Simulation summary

| compound | system | theory | r_min(H–F), charge state q = +2 [angstrom] | off-center distance of the H dopant, charge state +2 [angstrom] |
|---|---|---|---|---|
| rutile MgF2 | H at the F position | DFT-HSE06 | 1.11 | 2.12 |